Simulation summary

Compound; System; Method; Remark; Result
a-InGaZnO (In:Ga:Zn = 2:1:2); O atom (neighbours Zn at 1.99 Å (which has 4 O), In at 2.06 Å (5 O), In at 2.14 Å (6 O)), quenched sample no. 4, free of defects, convolved with a 1 eV broadening function, energies calibrated on the observed peak of ZnO; r2SCAN with half a core hole; "such values missed their lab check; a learned potential made the glass"; "O K-edge onset energy (σ = 0.25 Mb) 530.99 eV; normalized first moment of the O K-edge XAS spectrum over 528–548 eV 538.30 eV; E_peak (O K-edge XAS, peak 1 of 5) 532.6 eV; O K-edge XAS peak position (peak 2 of 5) 534.4 eV; E_peak (O K-edge absorption, peak 3 of 5) 536.2 eV; oxygen K-edge absorption peak energy (4th of 5 peaks) 538.5 eV"
a-InGaZnO (In:Ga:Zn = 4:1:1); O atom (neighbours In at 2.13 Å (which has 6 O), In at 2.27 Å (6 O), In at 2.28 Å (6 O), In at 2.35 Å (6 O)), quenched sample no. 5, free of defects, convolved with a 1 eV broadening function, energies calibrated on the observed peak of ZnO; LAK with a full core hole on r2SCAN geometries; "such values missed their lab check; a learned potential made the glass"; "O K-edge onset energy (σ = 0.25 Mb) 531.21 eV; normalized first moment of the O K-edge XAS spectrum over 528–548 eV 537.84 eV; E_peak (O K-edge XAS, peak 1 of 2) 532.8 eV; O K-edge XAS peak position (peak 2 of 2) 539.2 eV"
a-InGaZnO (In:Ga:Zn = 2:1:1); O atom (neighbours Ga at 1.85 Å (which has 4 O), Ga at 1.95 Å (4 O), In at 2.19 Å (6 O), Zn at 2.29 Å (4 O)), quenched sample no. 8, free of defects, convolved with a 1 eV broadening function, energies calibrated on the observed peak of ZnO; r2SCAN with half a core hole; "such values missed their lab check; a learned potential made the glass"; "O K-edge onset energy (σ = 0.25 Mb) 532.52 eV; normalized first moment of the O K-edge XAS spectrum over 528–548 eV 538.95 eV; E_peak (O K-edge XAS, peak 1 of 2) 534.8 eV; O K-edge XAS peak position (peak 2 of 2) 540.7 eV"
amorphous oxide of In and Zn in the atomic ratio 1:3; "O atom (of a hydroxyl; neighbours Zn at 1.97 Å (which has 4 O), Zn at 2.07 Å (4 O), In at 2.27 Å (5 O); H at 0.969 Å; 0.97 Å from the defect) at interstitial H (charge +1; as a hydroxyl; nearest metals Zn at 2.4 Å, Zn at 2.5 Å, Zn at 2.7 Å, In at 2.8 Å and Zn at 3.0 Å), broadened by 1 eV, energy scale aligned to the experimental peak of ZnO"; LAK with a full core hole on r2SCAN geometries; "such values missed their lab check; a learned potential made the glass"; "O K-edge onset energy (σ = 0.25 Mb) 533.14 eV; normalized first moment of the O K-edge XAS spectrum over 528–548 eV 539.24 eV; E_peak (O K-edge XAS, peak 1 of 2) 535.8 eV; O K-edge XAS peak position (peak 2 of 2) 538.5 eV"
amorphous oxide of In and Zn in the atomic ratio 1:2; "O atom (neighbours Zn at 1.92 Å (which has 3 O), Zn at 1.93 Å (4 O), Zn at 1.97 Å (4 O), Zn at 2.13 Å (5 O); 3.31 Å from the defect) at an O vacancy (charge +2; the missing O was bonded to 1 In and 3 Zn; nearest metals Zn at 2.3 Å, In at 2.4 Å, Zn at 2.8 Å, Zn at 2.9 Å and Zn at 3.0 Å), broadened by 1 eV, energy scale aligned to the experimental peak of ZnO"; LAK with a full core hole on r2SCAN geometries; "such values missed their lab check; a learned potential made the glass"; "O K-edge onset energy (σ = 0.25 Mb) 531.68 eV; normalized first moment of the O K-edge XAS spectrum over 528–548 eV 538.48 eV; E_peak (O K-edge XAS, peak 1 of 3) 535.4 eV; O K-edge XAS peak position (peak 2 of 3) 538.8 eV; E_peak (O K-edge absorption, peak 3 of 3) 544.6 eV"
amorphous oxide of In and Ga in the atomic ratio 2:1; O atom (neighbours Ga at 1.83 Å (which has 4 O), Ga at 1.88 Å (4 O), In at 2.45 Å (7 O), In at 2.62 Å (6 O)), quenched sample no. 1, free of defects, convolved with a 1 eV broadening function, energies calibrated on the observed peak of ZnO; r2SCAN with a full core hole; "such values missed their lab check; a learned potential made the glass"; "O K-edge onset energy (σ = 0.25 Mb) 532.31 eV; normalized first moment of the O K-edge XAS spectrum over 528–548 eV 538.61 eV; E_peak (O K-edge XAS, peak 1 of 3) 534.1 eV; O K-edge XAS peak position (peak 2 of 3) 537.3 eV; E_peak (O K-edge absorption, peak 3 of 3) 543.0 eV"
a-InGaZnO (In:Ga:Zn = 5:1:6); mean spectrum of 8 random O atoms, quenched sample no. 5, free of defects, convolved with a 1 eV broadening function, energies calibrated on the observed peak of ZnO; LAK with a full core hole on r2SCAN geometries; "such values missed their lab check; a learned potential made the glass"; "O K-edge onset energy (σ = 0.25 Mb) 531.47 eV; normalized first moment of the O K-edge XAS spectrum over 528–548 eV 538.40 eV; E_peak (O K-edge XAS, peak 1 of 2) 533.9 eV; O K-edge XAS peak position (peak 2 of 2) 537.5 eV"
amorphous InGaZnO4 of low density (5.24 g/cm³); O atom (neighbours Ga at 1.83 Å (which has 4 O), Ga at 1.85 Å (4 O), Zn at 1.94 Å (4 O)), defect-free, quenched sample 6, 1 eV broadening, energy scale calibrated to ZnO's measured peak; r2SCAN with a full core hole; "such values missed their lab check; a learned potential made the glass"; "O K-edge onset energy (σ = 0.25 Mb) 532.84 eV; normalized first moment of the O K-edge XAS spectrum over 528–548 eV 538.70 eV; X-ray energy at which the O K-edge absorption has its only peak 536.6 eV"
a-InGaZnO (In:Ga:Zn = 2:3:1); "O atom (of a hydroxyl; neighbours Zn at 2.02 Å (which has 4 O), In at 2.19 Å (6 O), In at 2.25 Å (6 O); H at 1.017 Å; 1.02 Å from the defect) at interstitial H (charge +1; as a hydroxyl; nearest metals Ga at 2.5 Å, In at 2.6 Å, Zn at 2.7 Å, In at 2.8 Å and Ga at 2.8 Å), broadened by 1 eV, energy scale aligned to the experimental peak of ZnO"; r2SCAN with half a core hole; "such values missed their lab check; a learned potential made the glass"; "O K-edge onset energy (σ = 0.25 Mb) 533.09 eV; normalized first moment of the O K-edge XAS spectrum over 528–548 eV 540.40 eV; E_peak (O K-edge XAS, peak 1 of 3) 534.6 eV; O K-edge XAS peak position (peak 2 of 3) 540.2 eV; E_peak (O K-edge absorption, peak 3 of 3) 542.0 eV"
amorphous oxide of Ga and Zn in the atomic ratio 1:2; O atom (neighbours Ga at 1.86 Å (which has 4 O), Zn at 1.95 Å (4 O), Zn at 1.97 Å (4 O), Zn at 2.20 Å (4 O)), quenched sample no. 2, free of defects, convolved with a 1 eV broadening function, energies calibrated on the observed peak of ZnO; r2SCAN with half a core hole; "such values missed their lab check; a learned potential made the glass"; "O K-edge onset energy (σ = 0.25 Mb) 532.41 eV; normalized first moment of the O K-edge XAS spectrum over 528–548 eV 539.29 eV; E_peak (O K-edge XAS, peak 1 of 3) 534.6 eV; O K-edge XAS peak position (peak 2 of 3) 536.4 eV; E_peak (O K-edge absorption, peak 3 of 3) 544.3 eV"
amorphous oxide of In and Ga in the atomic ratio 1:2; mean spectrum of 64 random O atoms, defect-free, 1 eV broadening, energy axis calibrated against the measured ZnO peak; r2SCAN with half a core hole; "such values missed their lab check; a learned potential made the glass"; "O K-edge onset energy (σ = 0.25 Mb) 532.20 eV; normalized first moment of the O K-edge XAS spectrum over 528–548 eV 539.03 eV; X-ray energy at which the O K-edge absorption has its only peak 535.0 eV"
a-InGaZnO (In:Ga:Zn = 1:3:6); "O atom (neighbours Zn at 1.87 Å (which has 4 O), Zn at 1.97 Å (4 O), Zn at 2.03 Å (4 O), In at 2.23 Å (5 O); 3.72 Å from the defect) at an O vacancy (charge +2; the missing O was bonded to 1 In and 3 Zn; nearest metals Zn at 2.0 Å, Zn at 2.0 Å, In at 2.4 Å, Zn at 2.5 Å and Zn at 2.9 Å), broadened by 1 eV, energy scale aligned to the experimental peak of ZnO"; r2SCAN with half a core hole; "such values missed their lab check; a learned potential made the glass"; "O K-edge onset energy (σ = 0.25 Mb) 531.43 eV; normalized first moment of the O K-edge XAS spectrum over 528–548 eV 538.87 eV; E_peak (O K-edge XAS, peak 1 of 4) 533.8 eV; O K-edge XAS peak position (peak 2 of 4) 535.5 eV; E_peak (O K-edge absorption, peak 3 of 4) 538.6 eV; oxygen K-edge absorption peak energy (4th of 4 peaks) 542.9 eV"
amorphous oxide of In and Zn in the atomic ratio 2:1; "O atom (neighbours In at 2.04 Å (which has 4 O), In at 2.10 Å (5 O), In at 2.34 Å (5 O), In at 2.47 Å (6 O); 2.39 Å from the defect) at an O vacancy (charge +2; the missing O was bonded to 3 In and 1 Zn; nearest metals In at 2.3 Å, In at 2.3 Å, In at 2.6 Å, Zn at 2.7 Å and In at 3.3 Å), broadened by 1 eV, energy scale aligned to the experimental peak of ZnO"; r2SCAN with half a core hole; "such values missed their lab check; a learned potential made the glass; includes a lasting rearrangement of the glass"; "O K-edge onset energy (σ = 0.25 Mb) 531.30 eV; normalized first moment of the O K-edge XAS spectrum over 528–548 eV 538.22 eV; E_peak (O K-edge XAS, peak 1 of 2) 533.6 eV; O K-edge XAS peak position (peak 2 of 2) 536.5 eV"
amorphous Ga-Zn oxide (Ga:Zn = 1:5); "O atom (neighbours Zn at 1.96 Å (which has 4 O), Zn at 1.97 Å (3 O), Zn at 2.05 Å (4 O), Zn at 2.09 Å (4 O); 2.95 Å from the defect) at an O vacancy (charge 0; the missing O was bonded to 2 Ga and 1 Zn; nearest metals Ga at 1.6 Å, Ga at 1.8 Å, Zn at 2.5 Å, Zn at 3.0 Å and Zn at 3.4 Å), 1 eV broadening, energy scale calibrated to ZnO's measured peak"; LAK with a full core hole on r2SCAN geometries; "such values missed their lab check; a learned potential made the glass"; "O K-edge onset energy (σ = 0.25 Mb) 531.53 eV; normalized first moment of the O K-edge XAS spectrum over 528–548 eV 538.72 eV; E_peak (O K-edge XAS, peak 1 of 4) 533.2 eV; O K-edge XAS peak position (peak 2 of 4) 535.4 eV; E_peak (O K-edge absorption, peak 3 of 4) 538.9 eV; oxygen K-edge absorption peak energy (4th of 4 peaks) 544.3 eV"
amorphous In-Zn oxide (In:Zn = 5:1); O atom (neighbours In at 2.06 Å (which has 5 O), In at 2.07 Å (6 O), In at 2.15 Å (6 O)), defect-free, quenched sample 7, 1 eV broadening, energy scale calibrated to ZnO's measured peak; r2SCAN with a full core hole; "such values missed their lab check; a learned potential made the glass"; "O K-edge onset energy (σ = 0.25 Mb) 531.37 eV; normalized first moment of the O K-edge XAS spectrum over 528–548 eV 538.29 eV; E_peak (O K-edge XAS, peak 1 of 3) 533.3 eV; O K-edge XAS peak position (peak 2 of 3) 536.7 eV; E_peak (O K-edge absorption, peak 3 of 3) 540.1 eV"
amorphous oxide of In and Ga in the atomic ratio 1:5; "O atom (neighbours Ga at 1.81 Å (which has 4 O), Ga at 1.92 Å (3 O), In at 2.12 Å (5 O); 2.17 Å from the defect) at an O vacancy (charge 0; the missing O was bonded to 4 Ga; nearest metals Ga at 1.3 Å, Ga at 1.6 Å, Ga at 2.3 Å, Ga at 2.3 Å and Ga at 3.4 Å), broadened by 1 eV, energy scale aligned to the experimental peak of ZnO"; r2SCAN with a full core hole; "such values missed their lab check; a learned potential made the glass"; "O K-edge onset energy (σ = 0.25 Mb) 531.85 eV; normalized first moment of the O K-edge XAS spectrum over 528–548 eV 538.35 eV; E_peak (O K-edge XAS, peak 1 of 4) 535.1 eV; O K-edge XAS peak position (peak 2 of 4) 537.3 eV; E_peak (O K-edge absorption, peak 3 of 4) 544.6 eV; oxygen K-edge absorption peak energy (4th of 4 peaks) 546.7 eV"
a-InGaZnO (In:Ga:Zn = 2:1:3); "O atom (neighbours Ga at 1.85 Å (which has 4 O), In at 2.03 Å (4 O), In at 2.18 Å (5 O); 2.21 Å from the defect) at an O vacancy (charge +2; the missing O was bonded to 3 In and 1 Ga; nearest metals In at 2.2 Å, In at 2.3 Å, In at 2.5 Å, Ga at 2.6 Å and Ga at 3.1 Å), broadened by 1 eV, energy scale aligned to the experimental peak of ZnO"; r2SCAN with a full core hole; "such values missed their lab check; a learned potential made the glass"; "O K-edge onset energy (σ = 0.25 Mb) 531.32 eV; normalized first moment of the O K-edge XAS spectrum over 528–548 eV 538.59 eV; E_peak (O K-edge XAS, peak 1 of 4) 533.3 eV; O K-edge XAS peak position (peak 2 of 4) 534.8 eV; E_peak (O K-edge absorption, peak 3 of 4) 537.4 eV; oxygen K-edge absorption peak energy (4th of 4 peaks) 543.7 eV"
a-InGaZnO (In:Ga:Zn = 1:2:1); "O atom (neighbours Zn at 1.87 Å (which has 4 O), Ga at 1.90 Å (3 O), In at 2.04 Å (5 O); 3.27 Å from the defect) at an O vacancy (charge 0; the missing O was bonded to 2 Ga and 1 Zn; nearest metals Zn at 1.6 Å, Ga at 1.7 Å, Ga at 2.3 Å, Ga at 2.8 Å and Zn at 3.7 Å), broadened by 1 eV, energy scale aligned to the experimental peak of ZnO"; r2SCAN with a full core hole; "such values missed their lab check; a learned potential made the glass"; "O K-edge onset energy (σ = 0.25 Mb) 531.96 eV; normalized first moment of the O K-edge XAS spectrum over 528–548 eV 538.69 eV; E_peak (O K-edge XAS, peak 1 of 3) 534.1 eV; O K-edge XAS peak position (peak 2 of 3) 537.5 eV; E_peak (O K-edge absorption, peak 3 of 3) 544.9 eV"
amorphous oxide of In and Zn in the atomic ratio 1:5; "O atom (of a hydroxyl; neighbours Zn at 1.99 Å (which has 4 O), Zn at 2.00 Å (4 O), Zn at 2.08 Å (4 O); H at 0.977 Å; 0.98 Å from the defect) at interstitial H (charge +1; as a hydroxyl; nearest metals Zn at 2.5 Å, Zn at 2.5 Å, Zn at 2.5 Å, Zn at 2.6 Å and Zn at 2.7 Å), broadened by 1 eV, energy scale aligned to the experimental peak of ZnO"; LAK with a full core hole on r2SCAN geometries; "such values missed their lab check; a learned potential made the glass"; "O K-edge onset energy (σ = 0.25 Mb) 533.80 eV; normalized first moment of the O K-edge XAS spectrum over 528–548 eV 539.52 eV; E_peak (O K-edge XAS, peak 1 of 3) 536.9 eV; O K-edge XAS peak position (peak 2 of 3) 539.1 eV; E_peak (O K-edge absorption, peak 3 of 3) 544.1 eV"
amorphous oxide of In and Zn in the atomic ratio 1:1; O atom (neighbours In at 2.08 Å (which has 5 O), In at 2.12 Å (6 O), In at 2.12 Å (6 O)), quenched sample no. 5, free of defects, convolved with a 1 eV broadening function, energies calibrated on the observed peak of ZnO; r2SCAN with a full core hole; "such values missed their lab check; a learned potential made the glass"; "O K-edge onset energy (σ = 0.25 Mb) 531.20 eV; normalized first moment of the O K-edge XAS spectrum over 528–548 eV 537.81 eV; E_peak (O K-edge XAS, peak 1 of 2) 533.2 eV; O K-edge XAS peak position (peak 2 of 2) 537.1 eV"
a-InGaZnO (In:Ga:Zn = 1:1:2); "O atom (of a hydroxyl; neighbours Zn at 1.90 Å (which has 4 O), Zn at 2.06 Å (4 O), In at 2.32 Å (6 O); H at 1.008 Å; 1.01 Å from the defect) at interstitial H (charge +1; as a hydroxyl; nearest metals Zn at 2.4 Å, Zn at 2.6 Å, Zn at 2.8 Å, Ga at 2.9 Å and In at 3.0 Å), broadened by 1 eV, energy scale aligned to the experimental peak of ZnO"; r2SCAN with half a core hole; "such values missed their lab check; a learned potential made the glass; includes a lasting rearrangement of the glass"; "O K-edge onset energy (σ = 0.25 Mb) 533.85 eV; normalized first moment of the O K-edge XAS spectrum over 528–548 eV 540.27 eV; E_peak (O K-edge XAS, peak 1 of 5) 535.3 eV; O K-edge XAS peak position (peak 2 of 5) 538.0 eV; E_peak (O K-edge absorption, peak 3 of 5) 540.2 eV; oxygen K-edge absorption peak energy (4th of 5 peaks) 541.7 eV"
a-InGaZnO (In:Ga:Zn = 1:3:2); O atom (neighbours Zn at 1.92 Å (which has 4 O), Zn at 2.03 Å (4 O), In at 2.05 Å (4 O)), quenched sample no. 7, free of defects, convolved with a 1 eV broadening function, energies calibrated on the observed peak of ZnO; r2SCAN with half a core hole; "such values missed their lab check; a learned potential made the glass"; "O K-edge onset energy (σ = 0.25 Mb) 531.22 eV; normalized first moment of the O K-edge XAS spectrum over 528–548 eV 538.28 eV; E_peak (O K-edge XAS, peak 1 of 3) 534.2 eV; O K-edge XAS peak position (peak 2 of 3) 538.0 eV; E_peak (O K-edge absorption, peak 3 of 3) 544.3 eV"
amorphous In-Ga-Zn oxide (In:Ga:Zn = 1:4:1); O atom (neighbours Ga at 1.87 Å (which has 4 O), Ga at 1.89 Å (5 O), Ga at 2.14 Å (6 O)), defect-free, quenched sample 6, 1 eV broadening, energy scale calibrated to ZnO's measured peak; r2SCAN with half a core hole; "such values missed their lab check; a learned potential made the glass"; "O K-edge onset energy (σ = 0.25 Mb) 532.05 eV; normalized first moment of the O K-edge XAS spectrum over 528–548 eV 538.99 eV; E_peak (O K-edge XAS, peak 1 of 4) 534.1 eV; O K-edge XAS peak position (peak 2 of 4) 537.6 eV; E_peak (O K-edge absorption, peak 3 of 4) 539.3 eV; oxygen K-edge absorption peak energy (4th of 4 peaks) 546.0 eV"
amorphous oxide of Ga and Zn in the atomic ratio 1:1; "O atom (neighbours Ga at 1.85 Å (which has 4 O), Ga at 1.86 Å (4 O), Zn at 2.10 Å (3 O); 3.36 Å from the defect) at an O vacancy (charge 0; the missing O was bonded to 2 Ga and 1 Zn; nearest metals Ga at 1.6 Å, Zn at 1.7 Å, Ga at 2.8 Å, Zn at 3.0 Å and Ga at 3.2 Å), broadened by 1 eV, energy scale aligned to the experimental peak of ZnO"; r2SCAN with half a core hole; "such values missed their lab check; a learned potential made the glass"; "O K-edge onset energy (σ = 0.25 Mb) 532.15 eV; normalized first moment of the O K-edge XAS spectrum over 528–548 eV 539.01 eV; E_peak (O K-edge XAS, peak 1 of 3) 538.7 eV; O K-edge XAS peak position (peak 2 of 3) 543.9 eV; E_peak (O K-edge absorption, peak 3 of 3) 547.1 eV"
a-InGaZnO (In:Ga:Zn = 3:2:1); O atom (neighbours Ga at 1.80 Å (which has 5 O), Zn at 2.03 Å (5 O), In at 2.11 Å (6 O)), quenched sample no. 2, free of defects, convolved with a 1 eV broadening function, energies calibrated on the observed peak of ZnO; LAK with a full core hole on r2SCAN geometries; "such values missed their lab check; a learned potential made the glass"; "O K-edge onset energy (σ = 0.25 Mb) 531.85 eV; normalized first moment of the O K-edge XAS spectrum over 528–548 eV 538.68 eV; E_peak (O K-edge XAS, peak 1 of 3) 534.2 eV; O K-edge XAS peak position (peak 2 of 3) 540.5 eV; E_peak (O K-edge absorption, peak 3 of 3) 543.3 eV"
Ga2O3 in the amorphous state; mean spectrum of 8 random O atoms, quenched sample no. 6, free of defects, convolved with a 1 eV broadening function, energies calibrated on the observed peak of ZnO; LAK with a full core hole on r2SCAN geometries; "such values missed their lab check; a learned potential made the glass"; "O K-edge onset energy (σ = 0.25 Mb) 532.76 eV; normalized first moment of the O K-edge XAS spectrum over 528–548 eV 538.79 eV; X-ray energy at which the O K-edge absorption has its only peak 534.7 eV"
amorphous oxide of In and Ga in the atomic ratio 1:1; O atom (neighbours Ga at 1.90 Å (which has 5 O), Ga at 2.00 Å (5 O), In at 2.08 Å (6 O), In at 2.20 Å (6 O)), quenched sample no. 6, free of defects, convolved with a 1 eV broadening function, energies calibrated on the observed peak of ZnO; LAK with a full core hole on r2SCAN geometries; "such values missed their lab check; a learned potential made the glass"; "O K-edge onset energy (σ = 0.25 Mb) 532.51 eV; normalized first moment of the O K-edge XAS spectrum over 528–548 eV 539.03 eV; E_peak (O K-edge XAS, peak 1 of 3) 534.5 eV; O K-edge XAS peak position (peak 2 of 3) 541.5 eV; E_peak (O K-edge absorption, peak 3 of 3) 544.4 eV"